CaAu10Sn in Pmmm, No. 47 / r2SCAN meta-GGA / mean interband ε2 from 800 to 2500 nm: 46
La2CuAsS5 in Cmc21 / r2SCAN meta-GGA / volume: 22.2 Å³/atom
V2Ru3Ga in P4/mmm, No. 123 / r2SCAN meta-GGA / colour CIELAB (L*): 84 / colour CIELAB (a*): -2 / colour CIELAB (b*): 0.00 / colour CIELAB (C*): 2
Sr2Pd5As3 in Ibam, No. 72 / r2SCAN meta-GGA / electrons per atom (filled shells, Pd 4d): 9.4 / band centre from the Fermi level (filled shells, Pd 4d): -3.11 eV / electrons per atom (filled shells, As 4s): 1.7 / band centre from the Fermi level (filled shells, As 4s): -11.48 eV / electrons per atom (filled shells, As 4p): 3.8 / band centre from the Fermi level (filled shells, As 4p): -3.71 eV
PbAc2I2 in R-3m, No. 166 / HSE06 hybrid DFT / calculated least direct gap: 0.87 eV / calculated band gap with spin-orbit coupling: 0.37 eV / calculated least direct gap with spin-orbit coupling: 0.72 eV
Ca2RhGe in Amm2, No. 38 / r2SCAN meta-GGA / plasma frequency: 3.44 eV / rms Fermi velocity: 4.62 ×10⁵ m/s / resistivity times mean free path: 21.0 ×10⁻¹⁶ Ω m² / lowest plasma frequency: 1.65 eV / highest plasma frequency: 5.13 eV / resistivity times mean free path along best axis: 10.5 ×10⁻¹⁶ Ω m²
Y6MgAl5 in Cmmm / r2SCAN meta-GGA / unscreened plasma energy of free electrons: 2.98 eV / least unscreened plasma energy over polarisations: 2.71 eV / lowest plasmon: 13.39 eV / plasmonic quality −ε1/ε2 at 633 nm: 0.08 / sunlight absorbed by an opaque piece: 43 % / daylight through a 10 nm film: 18 %
HfAg3 in P4/nmm, No. 129 / r2SCAN meta-GGA / formation energy: -0.02 eV/atom
RbCdFe2Br8 in C2/m, No. 12 / r²SCAN+U+rVV10 / volume: 32.7 Å³/atom
BiCuSnSe3 in P21/m, No. 11 / HSE06 hybrid DFT / calculated band gap: 1.07 eV
LaAg6Al2 in P4/mmm, No. 123 / r2SCAN meta-GGA / mean Bader charge (La): 1.52 e / mean Bader charge (Ag): -0.47 e / mean Bader charge (Al): 0.64 e
Ra2CuWO6 in I4/mmm, No. 139 / r²SCAN shifted to the HSE06 gap / onset of direct absorption at 1 per μm: 3.50 eV / calculated onset above band gap: 0.11 eV / onset of direct absorption at 10 per μm: 3.54 eV / direct absorption at 589 nm: 0.00 per μm / efficiency of an ideal solar cell 0.5 μm thick by direct absorption: 1.2 %